Relaxed structures from a DFT study of interstitial H near the interface of GeO2 on Ge(111)

They can include metastable forms and reference structures, such as a clean host or a free molecule. Learned potentials proposed many of the starting structures, and made any amorphous part.

A periodic cell (Ge119H5O64, net moment 1 μB), relaxed in r2SCAN:
188
Lattice="12.0419 0 0 -2.007 10.4286 0 0.332 0.7601 27.855" pbc="T T T"
Ge 4.263 0.196 0.808
Ge 6.25 3.68 0.836
Ge 4.174 7.227 0.852
Ge 11.981 0.309 0.953
Ge 2.154 3.624 0.956
Ge 0.048 7.159 0.961
Ge 10.156 3.757 1.129
Ge 8.2 0.24 1.157
Ge 8.241 7.285 1.196
Ge 0.083 9.565 1.463
Ge 4.215 2.523 1.633
Ge 2.156 6.03 1.578
Ge 6.163 6.039 1.607
Ge 0.125 2.58 1.824
Ge 4.156 9.471 1.792
Ge 8.162 2.574 1.858
Ge 10.17 6.04 1.968
Ge 8.149 9.544 2.025
Ge 0.151 9.561 4.023
Ge 4.2 2.553 4.12
Ge 2.156 6.043 4.073
Ge 6.178 6.037 4.107
Ge 4.179 9.52 4.226
Ge 0.162 2.583 4.256
Ge 8.171 2.601 4.289
Ge 10.195 6.045 4.374
Ge 8.189 9.541 4.41
Ge 4.157 4.885 4.927
Ge 2.127 8.366 4.931
Ge 2.18 1.411 4.981
Ge 6.166 1.41 5.036
Ge 6.154 8.325 5.047
Ge 10.185 1.457 5.095
Ge 0.198 4.898 5.055
Ge 8.134 4.918 5.087
Ge 10.243 8.402 5.056
Ge 4.163 4.896 7.396
Ge 2.151 8.38 7.413
Ge 2.181 1.429 7.461
Ge 6.183 1.433 7.479
Ge 10.195 1.467 7.521
Ge 0.201 4.904 7.498
Ge 8.152 4.93 7.532
Ge 6.17 8.357 7.491
Ge 10.236 8.411 7.501
Ge 0.153 0.299 8.311
Ge 4.178 0.268 8.261
Ge 8.19 0.261 8.274
Ge 2.199 3.742 8.322
Ge 6.127 3.748 8.301
Ge 10.19 3.796 8.289
Ge 0.174 7.218 8.297
Ge 4.14 7.197 8.25
Ge 8.204 7.262 8.309
Ge 4.206 0.295 10.709
Ge 10.191 3.819 10.725
Ge 0.177 7.224 10.737
Ge 4.162 7.198 10.707
Ge 6.202 10.707 10.719
Ge 0.151 0.324 10.766
Ge 2.222 3.77 10.804
Ge 6.12 3.757 10.757
Ge 8.213 7.284 10.768
Ge 8.163 2.622 11.441
Ge 0.177 9.567 11.437
Ge 0.153 2.669 11.526
Ge 6.193 6.094 11.52
Ge 4.192 9.514 11.469
Ge 2.162 6.098 11.642
Ge 10.201 6.117 11.606
Ge 4.168 2.55 11.727
Ge 8.182 9.59 11.655
Ge 8.159 2.655 13.849
Ge 0.179 9.548 13.838
Ge 4.226 9.505 13.897
Ge 0.142 2.683 13.963
Ge 6.218 6.05 13.963
Ge 2.196 6.109 14.131
Ge 10.212 6.088 14.073
Ge 8.178 9.596 14.165
Ge 4.152 2.522 14.277
Ge 6.294 1.344 14.734
Ge 10.137 1.585 14.718
Ge 1.985 1.349 14.784
Ge 4.223 4.903 14.77
Ge 8.195 4.901 14.756
Ge 6.167 8.33 14.846
Ge 10.261 8.446 14.758
Ge 2.181 8.525 14.758
Ge 0.165 4.948 14.911
O 6.932 0.781 16.321
H 8.192 4.802 16.276
O 1.291 1.101 16.434
O 9.972 2.198 16.402
O 10.66 8.621 16.505
O 2.226 9.106 16.484
O 6.218 8.221 16.654
O 3.088 4.411 17.068
H 3.41 5.335 17.172
Ge 0.081 5.398 17.343
Ge -1.308 10.144 17.342
O 3.767 6.971 17.429
O 0.941 6.925 17.46
O 6.049 5.493 17.654
O 10.477 5.793 17.828
Ge 5.477 7.144 17.802
Ge 2.302 7.924 17.771
O 9.075 10.423 17.857
Ge 6.944 1.226 17.991
Ge 10.14 1.466 17.967
O 6.148 2.779 18.089
O 8.556 1.183 18.649
Ge 2.456 3.954 18.638
O 0.784 4.426 18.642
O -0.199 9.971 18.689
O 2.753 2.263 18.785
Ge 6.651 4.29 18.777
O 4.013 10.457 18.837
O 11.027 2.602 18.948
O 8.383 4.326 18.888
Ge 9.407 5.722 19.185
O 8.39 7.156 19.166
O 5.664 7.685 19.449
O 2.336 8.401 19.44
Ge 2.266 0.877 19.731
O 3.273 4.928 19.837
Ge 3.029 9.853 20.128
Ge 7.222 7.865 20.254
O 6.039 4.392 20.409
O 7.498 9.577 20.354
Ge 11.608 2.398 20.589
O 1.707 10.89 20.61
O 0.886 1.254 20.72
O 10.069 5.616 20.77
Ge 4.436 4.586 21.074
O 0.178 3.84 21.34
O 10.195 1.804 21.422
O 4.018 9.544 21.518
O 0.516 6.625 21.699
O 7.202 7.055 21.81
Ge 7.738 10.584 21.752
Ge 11.387 5.301 21.866
O 3.98 3.159 21.97
O 4.514 5.974 22.106
O 9.138 9.876 22.536
O 0.264 9.448 22.561
O 6.282 10.613 22.703
Ge 5.916 6.626 22.918
Ge 0.861 7.828 22.905
Ge 3.921 9.006 23.18
H 10.83 5.155 23.258
O 2.549 7.923 23.293
O 2.057 1.737 23.432
Ge 3.341 2.91 23.567
H 6.471 10.936 23.598
O 5.291 8.05 23.703
Ge 0.05 10.5 23.952
O 6.484 5.417 24.078
O 2.717 4.411 24.211
O -0.078 7.418 24.328
Ge 9.135 9.732 24.257
O 3.955 10.327 24.33
O 8.66 8.088 24.523
O 4.579 2.359 24.685
O -1.357 10.145 24.892
O 8.002 10.889 24.918
O 1.286 10.235 25.164
Ge 4.774 0.721 25.306
O 9.996 3.104 25.73
Ge 2.939 5.044 25.821
Ge 6.217 5.441 25.818
Ge 0.456 6.755 25.833
O -0.09 5.096 25.916
O 9.274 5.772 25.866
O 2.189 6.616 25.955
Ge 8.507 7.316 26.063
Ge 10.169 1.473 26.334
O 4.55 5.49 26.266
O 6.819 6.987 26.388
Ge 10.386 4.598 26.569
O 6.883 4.227 26.902
O 5.218 0.819 26.973
O 11.725 1.331 27.127
O 2.39 3.947 27.058
O -0.116 7.793 27.092
O 8.759 0.988 27.24
H 4.489 8.148 27.191
O 8.982 8.406 27.324

A periodic cell (Ge119H5O64, net moment 1 μB), relaxed in r2SCAN:
188
Lattice="12.0419 0 0 -2.007 10.4286 0 0.332 0.7601 27.855" pbc="T T T"
Ge 4.253 0.219 0.769
Ge 6.236 3.685 0.81
Ge 4.16 7.229 0.843
Ge 2.137 3.628 0.946
Ge 11.971 0.313 0.955
Ge 0.037 7.167 0.962
Ge 10.145 3.762 1.123
Ge 8.193 0.245 1.159
Ge 8.225 7.285 1.183
Ge 0.079 9.575 1.452
Ge 4.202 2.533 1.623
Ge 2.143 6.034 1.577
Ge 6.149 6.039 1.597
Ge 0.112 2.585 1.824
Ge 8.146 2.582 1.849
Ge 4.139 9.48 1.767
Ge 10.156 6.045 1.964
Ge 8.141 9.541 2.025
Ge 0.144 9.565 4.019
Ge 4.189 2.556 4.112
Ge 2.145 6.046 4.075
Ge 6.167 6.035 4.101
Ge 4.162 9.522 4.209
Ge 0.151 2.584 4.257
Ge 8.158 2.601 4.283
Ge 10.184 6.045 4.372
Ge 8.183 9.537 4.412
Ge 4.146 4.886 4.925
Ge 2.114 8.37 4.936
Ge 2.171 1.412 4.983
Ge 6.153 1.408 5.031
Ge 6.14 8.326 5.037
Ge 10.174 1.456 5.092
Ge 0.188 4.899 5.057
Ge 8.123 4.917 5.085
Ge 10.24 8.399 5.062
Ge 4.154 4.892 7.395
Ge 2.141 8.382 7.423
Ge 2.174 1.426 7.466
Ge 6.172 1.427 7.476
Ge 10.187 1.461 7.52
Ge 0.193 4.899 7.502
Ge 8.144 4.924 7.532
Ge 6.16 8.352 7.485
Ge 10.239 8.403 7.513
Ge 4.129 7.194 8.249
Ge 0.146 0.294 8.316
Ge 4.169 0.27 8.283
Ge 8.181 0.255 8.272
Ge 2.191 3.739 8.327
Ge 6.117 3.741 8.297
Ge 10.182 3.789 8.292
Ge 0.176 7.205 8.325
Ge 8.197 7.259 8.304
Ge 10.186 3.808 10.729
Ge 4.151 7.195 10.705
Ge 2.193 10.72 10.739
Ge 6.196 10.697 10.718
Ge 0.146 0.311 10.772
Ge 6.116 3.744 10.753
Ge 2.209 3.756 10.812
Ge 0.193 7.199 10.776
Ge 8.218 7.28 10.767
Ge 8.157 2.611 11.443
Ge 0.144 2.655 11.542
Ge 6.183 6.087 11.489
Ge 0.168 9.549 11.455
Ge 4.19 9.507 11.484
Ge 10.195 6.102 11.624
Ge 4.16 2.554 11.745
Ge 2.186 6.068 11.694
Ge 8.173 9.581 11.664
Ge 8.143 2.633 13.85
Ge 6.261 6.098 13.907
Ge 0.14 9.495 13.853
Ge 4.216 9.482 13.912
Ge 0.142 2.683 13.979
Ge 10.176 6.056 14.092
Ge 2.165 6.112 14.197
Ge 8.169 9.601 14.173
Ge 4.123 2.436 14.289
Ge 6.292 1.316 14.749
Ge 10.135 1.591 14.72
Ge 1.958 1.292 14.784
Ge 8.157 4.873 14.755
Ge 10.226 8.409 14.783
Ge 2.166 8.528 14.788
Ge 0.127 4.942 14.95
Ge 6.168 8.329 14.866
Ge 3.775 4.622 15.31
H 5.089 5.168 15.863
O 6.952 0.771 16.331
H 8.133 4.797 16.276
O 1.274 1.07 16.439
O 9.96 2.208 16.399
O 10.615 8.598 16.528
O 2.231 9.111 16.503
O 2.764 4.124 16.709
O 6.256 8.173 16.659
Ge 0.124 5.381 17.386
O 0.956 6.929 17.41
O 3.792 6.965 17.379
Ge -1.324 10.123 17.36
O 6.143 5.514 17.755
Ge 5.472 7.131 17.823
Ge 2.339 7.89 17.761
O 10.546 5.794 17.931
O 9.069 10.44 17.88
Ge 6.964 1.232 17.998
Ge 10.154 1.497 17.972
O 6.185 2.798 18.072
Ge 2.57 3.905 18.417
O 8.574 1.208 18.664
O 2.867 2.23 18.733
O 0.931 4.451 18.66
O -0.204 9.961 18.697
Ge 6.709 4.269 18.841
O 4.028 10.47 18.841
O 11.073 2.652 18.908
O 8.442 4.303 18.925
Ge 9.429 5.72 19.245
O 8.405 7.147 19.188
O 2.376 8.372 19.433
O 3.584 4.867 19.479
O 5.665 7.728 19.451
Ge 2.306 0.889 19.694
Ge 3.045 9.836 20.118
Ge 7.226 7.87 20.254
O 7.539 9.574 20.356
O 6.117 4.286 20.487
Ge 11.649 2.439 20.553
O 1.715 10.859 20.605
O 0.939 1.315 20.68
O 10.026 5.624 20.858
Ge 4.451 4.555 20.958
O 0.181 3.876 21.339
O 10.229 1.816 21.361
O 4.029 9.554 21.517
O 0.487 6.653 21.705
Ge 7.775 10.605 21.734
O 3.786 3.206 21.844
O 7.177 7.043 21.802
Ge 11.382 5.312 21.907
O 4.48 5.961 21.979
O 9.174 9.923 22.544
O 0.233 9.479 22.563
O 6.318 10.629 22.685
Ge 5.857 6.594 22.859
Ge 0.831 7.861 22.903
Ge 3.906 9.009 23.173
H 10.877 5.144 23.315
O 2.521 7.945 23.279
O 1.999 1.773 23.442
Ge 3.294 2.94 23.495
H 6.501 10.959 23.577
O 5.249 8.008 23.675
O 6.388 5.38 24.037
Ge 0.024 10.533 23.953
O 2.715 4.436 24.192
O -0.097 7.447 24.332
Ge 9.135 9.746 24.261
O 3.967 10.313 24.343
O 4.595 2.366 24.532
O 8.666 8.097 24.505
O -1.363 10.159 24.916
O 7.991 10.89 24.925
O 1.284 10.278 25.143
Ge 4.773 0.765 25.252
O 9.988 3.11 25.727
Ge 2.919 5.048 25.812
Ge 6.182 5.438 25.784
Ge 0.443 6.77 25.829
O -0.107 5.113 25.908
O 9.253 5.771 25.852
O 2.176 6.624 25.946
Ge 8.485 7.316 26.037
Ge 10.159 1.48 26.335
O 4.529 5.473 26.286
O 6.791 6.989 26.33
Ge 10.372 4.607 26.561
O 5.19 0.938 26.923
O 6.871 4.238 26.876
O 2.358 3.953 27.048
O 11.713 1.342 27.132
O -0.125 7.804 27.094
O 8.75 0.996 27.243
H 4.472 8.141 27.181
O 8.953 8.399 27.309

A periodic cell (Ge119H5O64, net moment 1 μB), relaxed in r2SCAN:
188
Lattice="12.0419 0 0 -2.007 10.4286 0 0.332 0.7601 27.855" pbc="T T T"
Ge 4.254 0.192 0.815
Ge 6.237 3.678 0.78
Ge 4.157 7.222 0.839
Ge 2.149 3.611 0.942
Ge 11.969 0.299 0.964
Ge 0.032 7.144 0.957
Ge 10.143 3.741 1.119
Ge 8.178 0.234 1.162
Ge 8.226 7.274 1.178
Ge 0.072 9.551 1.451
Ge 4.212 2.521 1.62
Ge 2.143 6.017 1.566
Ge 6.148 6.029 1.581
Ge 0.116 2.574 1.815
Ge 8.137 2.572 1.837
Ge 4.14 9.458 1.795
Ge 10.151 6.026 1.957
Ge 8.131 9.531 2.017
Ge 0.135 9.548 4.008
Ge 4.191 2.547 4.104
Ge 2.138 6.03 4.063
Ge 6.161 6.027 4.087
Ge 0.146 2.575 4.243
Ge 4.162 9.508 4.224
Ge 8.149 2.596 4.268
Ge 10.173 6.035 4.362
Ge 8.169 9.53 4.399
Ge 4.142 4.877 4.914
Ge 2.109 8.352 4.92
Ge 2.166 1.401 4.956
Ge 6.151 1.401 5.024
Ge 0.175 4.887 5.043
Ge 6.136 8.314 5.035
Ge 10.223 8.392 5.042
Ge 10.163 1.45 5.072
Ge 8.113 4.908 5.074
Ge 2.163 1.416 7.43
Ge 4.145 4.885 7.382
Ge 2.131 8.366 7.398
Ge 6.164 1.425 7.464
Ge 10.168 1.457 7.498
Ge 0.169 4.888 7.486
Ge 8.129 4.918 7.519
Ge 6.149 8.347 7.478
Ge 10.211 8.4 7.486
Ge 4.158 0.257 8.236
Ge 4.122 7.185 8.237
Ge 0.132 0.296 8.281
Ge 8.167 0.252 8.265
Ge 2.173 3.727 8.289
Ge 6.107 3.738 8.293
Ge 10.158 3.776 8.288
Ge 0.151 7.205 8.271
Ge 8.178 7.249 8.293
Ge 0.129 0.325 10.732
Ge 6.095 3.747 10.749
Ge 10.148 3.791 10.731
Ge 0.152 7.21 10.704
Ge 4.146 7.184 10.692
Ge 8.181 7.268 10.749
Ge 2.175 10.714 10.678
Ge 6.174 10.696 10.713
Ge 2.189 3.752 10.761
Ge 0.148 9.556 11.386
Ge 8.114 2.598 11.48
Ge 0.13 2.665 11.523
Ge 6.167 6.078 11.533
Ge 4.159 9.501 11.451
Ge 2.14 6.076 11.59
Ge 10.175 6.103 11.566
Ge 8.172 9.579 11.615
Ge 4.133 2.543 11.689
Ge 0.159 9.537 13.778
Ge 8.103 2.619 13.907
Ge 4.194 9.488 13.878
Ge 0.131 2.701 13.968
Ge 6.187 6.034 13.988
Ge 10.174 6.086 14.02
Ge 2.182 6.078 14.067
Ge 8.188 9.597 14.112
Ge 4.114 2.518 14.225
Ge 1.973 1.33 14.75
Ge 10.13 1.576 14.674
Ge 10.259 8.43 14.722
Ge 2.138 8.468 14.693
Ge 6.196 1.303 14.766
Ge 4.182 4.885 14.805
Ge 8.182 4.89 14.761
Ge 6.172 8.354 14.78
Ge 0.134 5.001 14.884
H 8.271 4.841 16.279
O 6.44 0.615 16.418
O 1.366 1.04 16.422
O 9.988 2.154 16.366
O 1.974 8.907 16.444
O -1.318 8.559 16.465
O 6.264 8.387 16.585
O 3.491 4.367 17.24
H 3.678 5.325 17.349
Ge 0.122 5.379 17.342
Ge -1.257 10.084 17.312
O 3.88 7.029 17.367
O 6.636 3.027 17.624
O 6.254 5.707 17.6
Ge 5.578 7.309 17.756
Ge 2.367 7.87 17.784
O 9.121 10.367 17.795
Ge 6.9 1.329 17.932
Ge 10.113 1.353 17.901
O 10.542 5.753 17.911
O 1.172 6.644 17.996
O 0.808 3.983 18.196
O 8.512 0.89 18.415
Ge 2.494 3.85 18.59
Ge 6.729 4.409 18.668
O -0.198 9.921 18.695
O 2.898 2.178 18.803
O 10.785 2.547 18.965
O 8.509 7.37 19.138
O 5.873 0.834 19.231
O 8.377 4.534 19.198
Ge 9.467 5.899 19.27
O 2.664 8.613 19.309
O 5.752 7.896 19.385
Ge 2.244 0.848 19.727
O 2.966 4.84 19.962
O 5.789 4.183 20.108
Ge 7.299 8.014 20.227
Ge 3.055 10.067 20.177
O 7.568 9.719 20.415
Ge 11.548 2.44 20.526
O 0.825 1.298 20.625
O 1.559 10.771 20.739
O 10.159 5.966 20.847
O 0.15 3.967 21.04
Ge 4.338 4.547 20.991
O 4.037 9.649 21.543
O 10.248 1.914 21.566
O 0.667 6.631 21.735
O 7.222 7.063 21.707
Ge -0.57 5.367 21.825
Ge 7.787 10.683 21.847
O 4.562 5.986 21.934
O 4.054 3.149 21.996
O 0.216 9.427 22.626
O 9.193 9.944 22.588
Ge 5.928 6.626 22.811
O 6.318 10.669 22.774
Ge 0.91 7.847 22.947
H 10.985 5.056 23.217
Ge 3.97 9.056 23.181
O 2.591 7.989 23.341
O 2.085 1.743 23.437
Ge 3.379 2.908 23.573
O 5.333 8.05 23.617
H 6.501 10.919 23.692
O 6.46 5.419 23.998
Ge 0.071 10.515 23.99
O 2.746 4.416 24.198
O -0.055 7.377 24.334
Ge 9.19 9.735 24.301
O 4.026 10.329 24.386
O 8.758 8.072 24.506
O 4.609 2.364 24.7
O -1.324 10.19 24.963
O 8.001 10.828 24.974
O 1.331 10.242 25.174
Ge 4.818 0.729 25.323
O 9.983 3.08 25.717
Ge 6.222 5.453 25.747
Ge 2.958 5.041 25.813
Ge 0.455 6.717 25.845
O -0.084 5.056 25.927
O 9.28 5.749 25.853
O 2.187 6.598 25.979
Ge 8.533 7.303 26.038
O 4.565 5.521 26.229
O 6.833 6.996 26.312
Ge 10.15 1.46 26.352
Ge 10.381 4.569 26.561
O 6.878 4.238 26.846
O 5.243 0.833 26.994
O 2.427 3.928 27.044
O 11.704 1.347 27.148
O -0.138 7.759 27.092
O 8.727 0.994 27.245
H 4.471 8.151 27.179
O 8.98 8.393 27.31

A periodic cell (Ge119H5O64, charge -1), relaxed in r2SCAN:
188
Lattice="12.0419 0 0 -2.007 10.4286 0 0.332 0.7601 27.855" pbc="T T T"
Ge 4.242 0.203 0.796
Ge 6.224 3.678 0.794
Ge 4.146 7.22 0.847
Ge 2.135 3.608 0.941
Ge 11.959 0.301 0.964
Ge 0.024 7.146 0.961
Ge 10.127 3.744 1.13
Ge 8.167 0.235 1.159
Ge 8.212 7.275 1.182
Ge 0.065 9.557 1.454
Ge 4.197 2.522 1.632
Ge 2.131 6.013 1.574
Ge 6.136 6.029 1.598
Ge 0.103 2.575 1.823
Ge 4.124 9.464 1.788
Ge 8.123 2.571 1.851
Ge 10.14 6.032 1.966
Ge 8.118 9.534 2.018
Ge 0.128 9.555 4.015
Ge 4.176 2.552 4.12
Ge 2.127 6.03 4.071
Ge 6.146 6.031 4.104
Ge 4.145 9.517 4.223
Ge 0.135 2.579 4.255
Ge 8.135 2.6 4.282
Ge 10.162 6.04 4.374
Ge 8.152 9.537 4.401
Ge 4.128 4.88 4.936
Ge 2.099 8.351 4.928
Ge 2.154 1.406 4.976
Ge 6.136 1.407 5.044
Ge 6.119 8.322 5.045
Ge 10.21 8.403 5.04
Ge 10.151 1.454 5.086
Ge 0.165 4.891 5.061
Ge 8.101 4.913 5.092
Ge 4.133 4.888 7.408
Ge 2.126 8.367 7.409
Ge 2.16 1.424 7.454
Ge 6.146 1.431 7.488
Ge 10.157 1.463 7.515
Ge 0.166 4.893 7.506
Ge 8.114 4.924 7.54
Ge 6.134 8.353 7.49
Ge 10.201 8.414 7.481
Ge 4.147 0.246 8.26
Ge 0.124 0.305 8.298
Ge 8.154 0.259 8.281
Ge 2.167 3.732 8.336
Ge 6.092 3.744 8.333
Ge 10.15 3.785 8.302
Ge 0.132 7.219 8.269
Ge 4.114 7.187 8.269
Ge 8.175 7.263 8.293
Ge 4.166 0.327 10.698
Ge 10.136 3.805 10.746
Ge 0.136 7.228 10.695
Ge 4.148 7.178 10.732
Ge 8.183 7.293 10.743
Ge 6.16 10.699 10.733
Ge 0.125 0.343 10.754
Ge 2.206 3.78 10.825
Ge 6.064 3.766 10.801
Ge 4.135 9.504 11.443
Ge 0.144 9.566 11.381
Ge 8.098 2.611 11.471
Ge 0.128 2.687 11.525
Ge 2.108 6.121 11.63
Ge 6.198 6.108 11.579
Ge 10.168 6.117 11.558
Ge 8.171 9.595 11.619
Ge 4.132 2.576 11.827
Ge 4.141 4.821 13.729
Ge 0.131 9.557 13.782
Ge 8.096 2.616 13.896
Ge 4.194 9.476 13.874
Ge 0.136 2.719 13.976
Ge 6.207 6.056 14.05
Ge 10.154 6.082 14.014
Ge 2.146 6.148 14.115
Ge 8.181 9.614 14.118
Ge 4.127 2.505 14.442
Ge 10.134 1.592 14.669
Ge 10.241 8.426 14.716
Ge 2.116 8.524 14.721
Ge 1.958 1.329 14.786
Ge 6.234 1.266 14.802
Ge 8.185 4.877 14.775
Ge 6.176 8.364 14.812
Ge 0.125 5.024 14.873
H 8.3 4.808 16.292
O 6.666 0.551 16.414
O 1.257 1.048 16.433
O 9.922 2.111 16.378
O -1.354 8.548 16.469
O 2.027 8.974 16.481
O 6.27 8.343 16.624
O 3.429 4.201 16.968
H 3.714 5.132 16.966
Ge 0.135 5.369 17.32
O 3.855 6.977 17.312
Ge -1.295 10.067 17.322
O 6.198 5.629 17.612
O 6.539 2.959 17.656
Ge 5.539 7.241 17.747
Ge 2.376 7.85 17.764
Ge 10.127 1.363 17.925
O 10.555 5.722 17.909
O 1.106 6.705 17.942
O 9.096 10.345 17.859
Ge 6.948 1.287 17.955
O 0.864 4.025 18.222
Ge 2.574 3.835 18.446
O 8.547 0.994 18.571
Ge 6.726 4.349 18.672
O -0.195 9.916 18.679
O 2.95 2.171 18.775
O 10.886 2.568 18.924
O 8.404 4.442 19.107
O 8.481 7.279 19.137
O 5.878 0.731 19.193
Ge 9.464 5.823 19.248
O 2.684 8.521 19.328
O 5.722 7.813 19.388
Ge 2.276 0.847 19.69
O 3.142 4.88 19.745
O 5.895 4.174 20.196
Ge 7.274 7.935 20.218
Ge 3.059 9.995 20.165
O 7.567 9.633 20.407
Ge 11.595 2.429 20.506
O 0.879 1.3 20.621
O 1.573 10.733 20.709
O 10.116 5.858 20.846
Ge 4.358 4.53 20.932
O 0.178 3.938 21.095
O 10.26 1.866 21.487
O 4.034 9.619 21.55
O 0.619 6.63 21.723
O 7.202 7.009 21.714
Ge -0.589 5.336 21.833
Ge 7.796 10.643 21.801
O 3.911 3.145 21.902
O 4.531 5.932 21.945
O 0.205 9.423 22.621
O 9.201 9.938 22.581
O 6.335 10.647 22.744
Ge 5.902 6.581 22.81
Ge 0.882 7.837 22.94
H 10.971 5.053 23.233
Ge 3.953 9.02 23.183
O 2.566 7.962 23.329
O 2.039 1.738 23.447
Ge 3.34 2.901 23.52
O 5.309 8.007 23.618
H 6.525 10.926 23.652
O 6.441 5.385 24.005
Ge 0.048 10.506 23.987
O 2.732 4.401 24.188
O -0.074 7.37 24.334
Ge 9.17 9.735 24.294
O 4.017 10.288 24.395
O 8.715 8.079 24.505
O 4.617 2.34 24.59
O -1.339 10.162 24.965
O 7.995 10.848 24.957
O 1.318 10.245 25.163
Ge 4.807 0.732 25.291
O 9.967 3.088 25.72
Ge 2.94 5.021 25.806
Ge 6.207 5.436 25.752
O 9.271 5.757 25.846
Ge 0.444 6.714 25.846
O -0.1 5.056 25.936
O 2.177 6.584 25.961
Ge 8.507 7.303 26.036
O 4.548 5.494 26.228
Ge 10.14 1.466 26.35
O 6.809 6.986 26.307
Ge 10.362 4.576 26.571
O 6.872 4.234 26.857
O 5.215 0.901 26.96
O 2.408 3.914 27.041
O 11.694 1.347 27.143
O -0.137 7.765 27.09
O 8.718 0.993 27.239
H 4.46 8.141 27.185
O 8.957 8.391 27.308

A periodic cell (Ge119H5O64, charge -1), relaxed in r2SCAN:
188
Lattice="12.0419 0 0 -2.007 10.4286 0 0.332 0.7601 27.855" pbc="T T T"
Ge 4.255 0.225 0.751
Ge 6.234 3.679 0.757
Ge 4.157 7.218 0.832
Ge 2.143 3.613 0.941
Ge 11.974 0.306 0.961
Ge 0.036 7.154 0.967
Ge 10.141 3.751 1.12
Ge 8.188 0.237 1.169
Ge 8.222 7.273 1.164
Ge 0.084 9.567 1.442
Ge 4.211 2.529 1.619
Ge 2.143 6.02 1.575
Ge 6.148 6.025 1.581
Ge 0.113 2.579 1.824
Ge 8.133 2.579 1.836
Ge 4.131 9.47 1.757
Ge 10.151 6.037 1.961
Ge 8.142 9.528 2.019
Ge 0.145 9.558 4.01
Ge 4.193 2.552 4.107
Ge 2.143 6.036 4.074
Ge 6.166 6.025 4.09
Ge 4.156 9.512 4.2
Ge 0.151 2.58 4.255
Ge 8.151 2.597 4.271
Ge 10.18 6.039 4.369
Ge 8.183 9.525 4.407
Ge 4.146 4.878 4.925
Ge 2.111 8.36 4.934
Ge 2.172 1.407 4.975
Ge 6.152 1.398 5.026
Ge 6.137 8.318 5.028
Ge 10.169 1.449 5.081
Ge 0.183 4.892 5.06
Ge 8.12 4.908 5.084
Ge 10.244 8.393 5.062
Ge 4.154 4.883 7.395
Ge 2.139 8.371 7.42
Ge 2.173 1.422 7.458
Ge 6.172 1.419 7.469
Ge 10.181 1.453 7.511
Ge 0.187 4.89 7.507
Ge 8.142 4.915 7.53
Ge 6.158 8.342 7.477
Ge 10.24 8.394 7.514
Ge 4.128 7.185 8.246
Ge 8.177 0.246 8.27
Ge 0.145 0.291 8.307
Ge 4.167 0.264 8.272
Ge 2.188 3.733 8.33
Ge 6.118 3.731 8.299
Ge 10.176 3.776 8.301
Ge 0.179 7.195 8.332
Ge 8.196 7.25 8.3
Ge 4.199 0.293 10.726
Ge 10.17 3.791 10.745
Ge 4.175 7.175 10.697
Ge 6.189 10.687 10.717
Ge 0.143 0.313 10.763
Ge 2.206 3.753 10.816
Ge 6.115 3.763 10.751
Ge 0.203 7.185 10.786
Ge 8.208 7.262 10.755
Ge 0.168 9.547 11.431
Ge 8.132 2.594 11.465
Ge 6.199 6.091 11.543
Ge 4.177 9.491 11.465
Ge 0.14 2.652 11.557
Ge 10.192 6.096 11.612
Ge 8.178 9.566 11.639
Ge 4.163 2.555 11.735
Ge 2.211 6.062 11.708
Ge 0.142 9.498 13.825
Ge 8.125 2.636 13.883
Ge 4.236 9.448 13.89
Ge 0.138 2.677 14.005
Ge 5.954 5.893 13.954
Ge 10.132 6.036 14.074
Ge 8.148 9.558 14.14
Ge 2.209 6.066 14.226
Ge 4.137 2.451 14.275
Ge 6.263 1.273 14.736
Ge 10.119 1.55 14.68
Ge 8.059 4.919 14.706
Ge 10.227 8.392 14.731
Ge 2.162 8.495 14.74
Ge 1.977 1.295 14.778
Ge 6.17 8.201 14.754
Ge 0.114 4.967 14.927
Ge 3.91 4.634 15.331
H 8.122 4.814 16.229
O 6.68 0.636 16.377
O 1.299 1.035 16.435
O 9.895 2.112 16.375
H 5.002 4.869 16.355
O 10.674 8.552 16.477
O 2.105 9.041 16.471
O 2.636 4.066 16.609
O 6.263 8.201 16.565
O 3.813 7.002 17.341
Ge -1.304 10.071 17.324
Ge 0.092 5.377 17.367
O 6.524 2.995 17.764
O 10.47 5.738 17.84
O 0.96 6.863 17.757
Ge 5.488 7.234 17.784
Ge 2.341 7.882 17.761
O 9.071 10.35 17.815
Ge 6.936 1.307 17.948
Ge 10.114 1.37 17.926
O 6.245 5.665 17.884
Ge 2.478 3.839 18.314
O 8.533 1.016 18.581
O 0.802 4.272 18.562
O 2.876 2.201 18.75
O -0.242 9.937 18.709
O 10.932 2.562 18.898
Ge 6.769 4.325 18.855
O 5.835 0.649 19.101
O 8.434 7.311 19.097
Ge 9.45 5.884 19.229
O 8.451 4.445 19.257
O 3.44 4.856 19.404
O 5.677 7.974 19.36
O 2.56 8.505 19.368
Ge 2.239 0.883 19.697
Ge 7.234 7.967 20.183
Ge 3.011 9.989 20.151
O 5.964 4.053 20.383
O 7.597 9.644 20.414
Ge 11.566 2.456 20.519
O 0.861 1.341 20.655
O 1.561 10.795 20.698
Ge 4.34 4.495 20.849
O 10.212 6.054 20.767
O 0.09 3.928 21.237
O 10.197 1.877 21.446
O 3.999 9.662 21.543
O 7.147 6.976 21.642
O 3.644 3.198 21.791
Ge -0.635 5.4 21.848
O 0.673 6.598 21.78
Ge 7.791 10.655 21.806
O 4.472 5.913 21.863
O 0.219 9.433 22.616
O 9.216 9.993 22.591
Ge 5.844 6.554 22.739
O 6.334 10.618 22.758
Ge 0.899 7.849 22.953
H 10.815 5.202 23.22
Ge 3.958 9.042 23.168
O 2.576 7.987 23.355
O 1.967 1.745 23.477
Ge 3.26 2.915 23.46
O 5.298 7.991 23.561
H 6.518 10.899 23.667
O 6.378 5.37 23.955
Ge 0.034 10.507 23.988
O 2.706 4.409 24.187
Ge 9.171 9.739 24.295
O 4.612 2.336 24.43
O -0.067 7.413 24.353
O 4.035 10.29 24.405
O 8.71 8.08 24.48
O -1.335 10.131 24.981
O 7.997 10.843 24.972
Ge 4.805 0.774 25.233
O 1.322 10.274 25.152
O 9.975 3.089 25.721
Ge 6.188 5.431 25.708
Ge 2.927 5.017 25.803
O 9.27 5.756 25.831
Ge 0.449 6.729 25.849
O -0.098 5.071 25.921
O 2.18 6.587 25.976
Ge 8.495 7.298 26.008
O 4.542 5.465 26.229
O 6.796 6.981 26.26
Ge 10.152 1.469 26.353
Ge 10.368 4.584 26.559
O 6.877 4.24 26.82
O 5.19 1.027 26.903
O 2.395 3.917 27.045
O 11.709 1.357 27.143
O -0.133 7.768 27.103
H 4.466 8.126 27.17
O 8.737 0.993 27.251
O 8.945 8.381 27.286
